With rev-vdW-DF2//r2SCAN+rVV10, we obtain for initially bare ZrN(100), after adsorbing 7.2 Cl per nm² (0.84 nm² cell) an electron work function of 5.93 eV and a change in work function from the unmodified surface of 3.21 eV. With HSE06 on r2SCAN geometries, we obtain for a Zn atom (neighbours O at 1.93, 1.98, 2.01 and 2.09 Å; nearest metal Zn at 2.76 Å; 2.12 Å from the defect) at an O vacancy holding one H (charge 0; as H on metal; the missing O was bonded to 4 Zn; nearest metals Zn at 1.8 Å, Zn at 1.9 Å, Zn at 2.1 Å, Zn at 2.4 Å and Zn at 3.6 Å) in non-crystalline Ga-Zn oxide of metal composition Ga:Zn = 1:5 (remark: a learned potential made the glass; this form is never the stable one in HSE06) a s contribution to the local spin moment in the PAW sphere of 0.003 electrons, a p-orbital spin population in the atom's PAW sphere of 0.003 electrons and a n_d↑ − n_d↓ in the atom's PAW sphere of 0.001 electrons. Calculations on gaseous NbCl5(NMe3) (name: pentachloro(trimethylamine)niobium) with binary-encounter-Bethe (BEB) theory on G0W0 levels//ωB97X-D3(BJ) (remark: not checked against measurements) yield a maximum total electron ionization cross section σ_max of 33.5 Å² and a peak position of the electron-impact ionization cross section of 70 eV. Calculations on the etch reaction FeCl2(s) + pyridine(g) → FeCl2(py)(g) (py = pyridine) of bulk solid phase of FeCl2 (C2/m) with r2SCAN+rVV10 yield an overall reaction energy per atom removed of 0.67 eV. With binary-encounter-Bethe (BEB) theory on G0W0 levels//ωB97X-D3(BJ), we obtain for gaseous VO(NH2)2 (name: diamidooxovanadium) (remark: not checked against measurements) a 10 eV total electron ionisation (EI) cross-section of 0.0615 Å², a 12 eV total electron ionisation (EI) cross-section of 0.531 Å², a 15 eV total electron ionisation (EI) cross-section of 1.80 Å², a 20 eV total electron ionisation (EI) cross-section of 4.11 Å², a 30 eV total electron ionisation (EI) cross-section of 7.32 Å² and a 50 eV total electron ionisation (EI) cross-section of 10.2 Å². Calculations on the Be–vacancy complex (BeC–VC) in cubic diamond (C) (N↑ − N↓ equivalent to 1 μB at q = +1 and 0 μB at q = 0) with HISS (remark: such values missed their lab check) yield a spectral width of the emission at T = 0 K (e⁻ capture, initial q = +1) of 0.29 eV. With r2SCAN meta-GGA, we obtain for the Si–vacancy complex (SiB–VN) in hexagonal BN (defect charge +2, lattice constants taken from experiment) (remark: such values missed their lab check, which had only other elements) an initial-state chemical shift of the B 1s binding energy with respect to the defect-free host, averaged over 2 atoms located 1.9 Å from the center of the defect of 3.40 eV, an initial-state chemical shift of the B 1s binding energy with respect to the defect-free host, averaged over 2 atoms located 2.7 Å from the center of the defect of 1.78 eV, an initial-state chemical shift of the boron 1s binding energy for one atom 2.8 Å from the centre of the defect, referenced to the perfect lattice of 2.30 eV, an initial-state chemical shift of the B 1s binding energy with respect to the defect-free host, averaged over 2 atoms located 3.3 Å from the center of the defect of 1.67 eV and an initial-state chemical shift of the boron 1s binding energy for one atom 3.4 Å from the centre of the defect, referenced to the perfect lattice of 2.26 eV. With r2SCAN+rVV10, we obtain for the reaction Ga-O + HCl → Ga-Cl + H-O of one molecule with one Ga-O bond in Ga2O3 glass (lowest obtained in a survey of bonds of the same type) (remark: this method missed its lab check on reaction energies; a learned potential made the glass; the search is unsure in glasses with a metal; the attacked bond doesn't fully break) an energy of the product minus that of the free molecule plus the empty glass of -1.69 eV. Calculations on ferroelectric orthorhombic ZrO2 (space group Pca21) with 3.12% of the anion sites occupied by Se (no external stress, supercell composition Zr32O62Se2) with r2SCAN+rVV10 yield an average volume per cation of 34.61 Å³ and an average anion off-centering along the polar direction, relative to the fluorite sites of 0.346 Å. With HISS, we obtain for V_N with H added near the fully strained Al0.25Ga0.75N/GaN(0001) interface (1.0 Å into the Al0.25Ga0.75N from interface 1, the Ga face, (0001), of GaN against Al0.25Ga0.75N) (remark: one site in one model; the passivant doesn't stay bonded at the defect; not checked against measurements) a passivation reaction energy E_r (products minus reactants) using H2 molecules as the reference, with the Fermi level halfway between the GaN band edges of -0.01 eV. With r2SCAN+rVV10, we obtain for the band of the twist of CH2 bonded to two C (mixed with the twist of CH2 bonded to C and N; the higher in wavenumber of 2 such; one mode per cell) at the reacting site after the step O-H* + SiMe3(NC4H8) → O-SiMe2(NC4H8)* + CH4 on amorphous SiO2 slab bearing 4.1 OH per square nanometer of surface (in-plane cell area of 1.5 nm²) (remark: one small patch, and a learned potential made the glass; the product may have lower forms) a contribution of the assigned motion to the band of 28 %. Calculations on one He atom on free-standing monolayer 1H-MoS2 with a vacancy of one Mo and all its six S neighbours with rev-vdW-DF2 on r2SCAN+rVV10 geometries (remark: r2SCAN+rVV10 missed its lab check on the few such cases measured) yield a ΔE_ads in the physisorption well (negative when bound) of -0.024 eV. With r2SCAN ΔSCF on r2SCAN+rVV10 geometries, we obtain for an O atom (in CH3O; bonded to C, and to Ti of the surface) of reacted SiMe3(OMe) (split into C3H9Si (on Si and Ti) and CH3O (on Ti)) on clean C54 TiSi2(001) surface (adsorbed at a surface density of 0.64 × 10¹⁴ per cm²) (remark: not checked against measurements; the thin slab distorts; the surface is metastable, as it has a lower form; other products may be lower) a core-level O 1s binding-energy shift (relative to O bonded to C and Si in gaseous SiMe3(OMe), after adding the adsorbate-free surface's work function) of -2.75 eV, an initial-state part of the O 1s shift (relative to O bonded to C and Si in gaseous SiMe3(OMe), after adding the adsorbate-free surface's work function) of 0.54 eV and a final-state (screening) part of the O 1s shift (relative to O bonded to C and Si in gaseous SiMe3(OMe), after adding the adsorbate-free surface's work function) of -3.29 eV. Calculations on diffusion of the pair of substitutional P and a vacancy on Si sites along the Σ5 (310)[001] symmetric tilt grain boundary in fluorite CoSi2 with RPBE (remark: not checked against measurements; a path might leave an antisite behind; a lower path may exist) yield a migration activation energy E_a,m parallel to [001] of 2.01 eV, a minimum migration barrier over directions, relative to the bulk value of 0.24 eV and a migration barrier in the easiest direction minus the bulk's, plus the segregation energy of -1.36 eV. Calculations on an extra Co atom in H-free amorphous silicon oxycarbide with 9% C (charge state q = -1, electron chemical potential at midgap, average over the cells' most stable sites) with r2SCAN meta-GGA (remark: not checked against measurements; the glass is a bond-switching model) yield a solution energy relative to bulk Co of 3.24 eV and a dissolution energy with respect to a free Co atom of -1.38 eV. Calculations on gaseous TeI2 (name: tellurium diiodide) with binary-encounter-Bethe (BEB) theory on G0W0 levels//ωB97X-D3(BJ) (remark: not checked against measurements) yield a peak position of the electron-impact ionization cross section of 50 eV.